Calculated properties

Calculations on the band of the Si-O stretch of OH bonded to In and Si (one mode per cell) at the reacting site after the step O-H* + InMe3 → O-InMe2* + CH4 on α-cristobalite SiO₂(101) surface with 4.9 single silanol groups per nm² (supercell cross-section 1.6 nm²) with PBEsol (remark: the product may have lower forms) yield an avg. bond length (stretching bonds) of 1.667 angstrom.